| Compound | Case | Theory | Remark | Result |
|---|---|---|---|---|
| F-terminated amorphous HfO2 (6.7 F nm⁻²) | reaction Ru(tmm)(CO)3 → Ru(tmm)(CO)2* + CO (Ru(tmm)(CO)3 = tricarbonyl(trimethylenemethane)ruthenium) at a full inhibitor layer of butanethiol (bound by BuSH + F* → C4H9S* + HF; 4.2 per nm²), less one molecule per cell,, 10 Pa gas pressure, 1.19 nm² cell | transition-state theory on optB88-vdW//r²SCAN+rVV10 | not checked against measurements; one patch of a glass that a learned potential made; the slab has a lower form; with estimated vibrations | Arrhenius activation energy of the reaction from the adsorbed state (250 °C) 1.77 eV; log10 of the rate constant of the reaction from the adsorbed state in s⁻¹ (250 °C) -4.4; log10 of the reverse rate constant in s⁻¹ (250 °C) 11.8; log10 of the reaction probability per collision (250 °C) -13.9 |
| a-SiO2 at 4.1 OH nm⁻² with surface-bound O-Mo(PhEt)(PhEt·H)* from the bis(ethylbenzene)molybdenum + O-H* step that moves H onto a PhEt ring | reaction Mo(PhEt)(PhEt·H)* + H2 → MoH(PhEt)(PhEt·H)* + H* (with that H on an atom that held the fragment, and then MoC16H22 leaves to the gas), 10 Pa gas pressure, 1.45 nm² cell | transition-state theory on ωB97M-V//r²SCAN+rVV10 | not checked against measurements; one patch of a glass that a learned potential made; the precursor's own reaction is doubtful; the slab has a lower form | Arrhenius activation energy of desorption of the gaseous product (250 °C) 1.34 eV; log10 of the rate constant of desorption of the gaseous product in s⁻¹ (250 °C) 6.9 |
| clean TiN(100) surface | reaction [C2H6N]* + Mo(CO)6 → [C2H6N]Mo(CO)5* + CO at a full inhibitor layer of bis(dimethylamino)dimethylsilane (bound by SiMe2(NMe2)2 → SiC4H12N* + C2H6N*; 1.1 per nm²), in-plane cell area 1.78 nm² | rev-vdW-DF2//r²SCAN+rVV10 | not checked against measurements; an unconfirmed saddle | transition-state energy (relative to the separated reactants) 1.67 eV; activation barrier (from the adsorbed state) 2.10 eV |
| bare W(110) | reaction [C6H6N]* + HfI4 → I* + [C6H6N]HfI3* at a full inhibitor layer of aniline (bound by aniline → C6H6N* + ½ H2; 2.7 per nm²), 1.48 nm² cell, gas at 10 Pa | transition-state theory on optB88-vdW//r²SCAN+rVV10 | not checked against measurements; from a constrained structure, not a true saddle; the product can fall back, so it assumes a further step that takes 1 s; the top may be a constrained point on the way into the layer; with estimated vibrations | log10 of the net rate per site in s⁻¹, ignoring competing reactions (150 °C) 0.9; log10 of the net rate per site in s⁻¹, ignoring competing reactions (250 °C) -2.0; log10 of the net rate per site in s⁻¹, ignoring competing reactions (350 °C) -3.9 |